Task: estimate the the RPA on the bulk modulus (on r2SCAN's orbitals) result for orthorhombic NiSc2Si (space group Amm2).
Answer: bulk modulus in the random-phase approximation 101.3 GPa

Task: estimate the the RPA on the bulk modulus (on r2SCAN's orbitals) result for Mo3Si4 (space group I4/mmm).
Answer: bulk modulus in the random-phase approximation 219 GPa

Task: estimate the the RPA on the bulk modulus (on r2SCAN's orbitals) result for Sc4SiS3 (space group I4/mmm).
Answer: bulk modulus in the random-phase approximation 98.7 GPa

Q: What does the RPA on the bulk modulus (on r2SCAN's orbitals) give for monoclinic Mo2AsS2 (space group P21/m)?
A: The bulk modulus in the random-phase approximation is 116.3 GPa.

Q: What does the RPA on the bulk modulus (on r2SCAN's orbitals) give for orthorhombic Mo3TiB4 (space group Amm2)?
A: The bulk modulus in the random-phase approximation is 293 GPa.

Q: What does the RPA on the bulk modulus (on r2SCAN's orbitals) give for monoclinic zinc tungstate (space group P2/c)?
A: The bulk modulus in the random-phase approximation is 145 GPa.
When it is measured, the bulk modulus is 145 GPa (wolframite).

Q: What does the RPA on the bulk modulus (on r2SCAN's orbitals) give for gallium antimonide?
A: The bulk modulus in the random-phase approximation is 57.3 GPa.
Experiment gives GaSb (F-43m) a bulk modulus of 56 GPa (zincblende).

Q: What does the RPA on the bulk modulus (on r2SCAN's orbitals) give for orthorhombic CuPtY (space group Pnma)?
A: The bulk modulus in the random-phase approximation is 128 GPa.

Task: estimate the the RPA on the bulk modulus (on r2SCAN's orbitals) result for Sc2ZrN3 (space group P-3m1).
Answer: bulk modulus in the random-phase approximation 231 GPa

Q: What does the RPA on the bulk modulus (on r2SCAN's orbitals) give for tetragonal Pd3La2P4 (space group P-4m2)?
A: The bulk modulus in the random-phase approximation is 125 GPa.

Q: What does the RPA on the bulk modulus (on r2SCAN's orbitals) give for tetragonal Cd3AuSc4 (space group P4/mmm)?
A: The bulk modulus in the random-phase approximation is 83.2 GPa.

Task: estimate the the RPA on the bulk modulus (on r2SCAN's orbitals) result for hexagonal InY3N2 (space group P63/mmc).
Answer: bulk modulus in the random-phase approximation 108 GPa

Q: What does the RPA on the bulk modulus (on r2SCAN's orbitals) give for tetragonal Cu3Ta (space group P4/mmm)?
A: The bulk modulus in the random-phase approximation is 160 GPa.

Task: estimate the the RPA on the bulk modulus (on r2SCAN's orbitals) result for cubic PtBaSi (space group P213).
Answer: bulk modulus in the random-phase approximation 83.1 GPa

Q: What does the RPA on the bulk modulus (on r2SCAN's orbitals) give for SrInAl (space group Pnma)?
A: The bulk modulus in the random-phase approximation is 45.6 GPa.

Task: estimate the the RPA on the bulk modulus (on r2SCAN's orbitals) result for tetragonal La4AsTe7 (space group P-4m2).
Answer: bulk modulus in the random-phase approximation 63.8 GPa

Task: estimate the the RPA on the bulk modulus (on r2SCAN's orbitals) result for tetragonal SnCuPt2 (space group I4/mmm).
Answer: bulk modulus in the random-phase approximation 200 GPa

Q: What does the RPA on the bulk modulus (on r2SCAN's orbitals) give for rutile TaO2 (space group P42/mnm)?
A: The bulk modulus in the random-phase approximation is 277 GPa.

Q: What does the RPA on the bulk modulus (on r2SCAN's orbitals) give for orthorhombic SnNiSb (space group Pmn21)?
A: The bulk modulus in the random-phase approximation is 89 GPa.

Q: What does the RPA on the bulk modulus (on r2SCAN's orbitals) give for tetragonal In2BeTe4 (space group I-4)?
A: The bulk modulus in the random-phase approximation is 34.9 GPa.

Q: What does the RPA on the bulk modulus (on r2SCAN's orbitals) give for cubic CsSnCl3 (space group Pm-3m)?
A: The bulk modulus in the random-phase approximation is 28.1 GPa.

Task: estimate the the RPA on the bulk modulus (on r2SCAN's orbitals) result for rhombohedral NiMgLa2O6 (space group R-3).
Answer: bulk modulus in the random-phase approximation 167.8 GPa

Q: What does the RPA on the bulk modulus (on r2SCAN's orbitals) give for monoclinic TiZr5N6 (space group C2/m)?
A: The bulk modulus in the random-phase approximation is 264 GPa.

Task: estimate the the RPA on the bulk modulus (on r2SCAN's orbitals) result for elpasolite YNaRb2F6 (space group Fm-3m).
Answer: bulk modulus in the random-phase approximation 41 GPa

Task: estimate the the RPA on the bulk modulus (on r2SCAN's orbitals) result for Al2Ti5C3 MAX phase.
Answer: bulk modulus in the random-phase approximation 156 GPa

Task: estimate the the RPA on the bulk modulus (on r2SCAN's orbitals) result for tetragonal Bi2Ba5O2 (space group P4/mmm).
Answer: bulk modulus in the random-phase approximation 40.4 GPa

Task: estimate the the RPA on the bulk modulus (on r2SCAN's orbitals) result for HfZrC (space group Imma).
Answer: bulk modulus in the random-phase approximation 148 GPa

Q: What does the RPA on the bulk modulus (on r2SCAN's orbitals) give for rhombohedral La2NF (space group R-3m)?
A: The bulk modulus in the random-phase approximation is 90.8 GPa.

Task: estimate the the RPA on the bulk modulus (on r2SCAN's orbitals) result for orthorhombic zinc tantalate (space group Imm2).
Answer: bulk modulus in the random-phase approximation 193 GPa

Task: estimate the the RPA on the bulk modulus (on r2SCAN's orbitals) result for tetragonal GaCu2BS4 (space group I-4).
Answer: bulk modulus in the random-phase approximation 100 GPa

Q: What does the RPA on the bulk modulus (on r2SCAN's orbitals) give for tetragonal V2SiO5 (space group I41/amd)?
A: The bulk modulus in the random-phase approximation is 196 GPa.

Q: What does the RPA on the bulk modulus (on r2SCAN's orbitals) give for orthorhombic Zr3SiO (space group Cmcm)?
A: The bulk modulus in the random-phase approximation is 163.3 GPa.